Computed values

With PET-OMat-S (machine-learned potential), we obtain for Ti2Cu2GeSiSb2 (space group P-4m2) (remark: without LO-TO splitting) a highest-frequency Γ mode without LO–TO splitting of 282 cm^-1. Calculations on CuNCO (space group Cm, monoclinic) (+2.4% uniaxial strain along [010]) with hybrid DFT (HSE06) yield an electron band mass of 1.33 m0. With hybrid DFT (HSE06), we obtain for LuGaH4F2 (space group I4/mmm) a calculated Eg^dir of 4.460 eV. With HSEsol, we obtain for TlRbLi2TeSe (space group Pm) (+3% biaxial strain in the (001) plane) a calculated energy gap of 1.90 eV.